{"formula": "ZrRu₂Si", "sg": "#225", "case": "electrons in the conduction band", "xc": "r2SCAN with spin–orbit coupling", "remark": "The undoped crystal's own electrons and holes change the coefficient by 10 μV/K or more up to 10¹⁹ per cm³ at 600 K and up to 10²⁰ at 900 K, and the second set's often at heavier doping and lower temperature too. Those values, of which some even have their sign reversed, hang on the gap, and on giving electrons and holes the same relaxation time. HSE06 gives these bands a gap of 0.89 eV", "S at carrier concentration 1e+18 cm⁻³ and T = 900 K [μV/K]": 116, "S at carrier concentration 1e+19 cm⁻³ and T = 900 K [μV/K]": 48, "S at carrier concentration 1e+20 cm⁻³ and T = 900 K [μV/K]": -316, "S at carrier concentration 1e+21 cm⁻³ and T = 900 K [μV/K]": -202}
{"formula": "AlGaZnSe₄", "sg": "#82", "xc": "r2SCAN meta-GGA", "remark": "signs depend on the cell's orientation", "r63 (ionic) [pm/V]": -0.17, "r41 (ionic) [pm/V]": -0.17, "r51 (ionic) [pm/V]": 0.03, "r13 (ionic) [pm/V]": -0.03}
{"formula": "K5Li2EuF10", "sg": "Pnma", "case": "at 300 K", "xc": "r2SCAN meta-GGA", "frequency at 50% cumulative lattice thermal conductivity for 100 nm grains [cm^-1]": 46, "frequency at 90% cumulative lattice thermal conductivity for 100 nm grains [cm^-1]": 137}
{"formula": "RbCoF₃ (rubidium cobalt fluoride)", "sg": "#221", "case": "evaluated at temperature T = 300 K", "xc": "r2SCAN+U", "percentage ratio of third-order to harmonic forces under classical thermal sampling": 25, "four-phonon percentage of the total scattering rate of heat-carrying phonons": 14, "percentage contribution of tunneling to thermal conductivity": 8}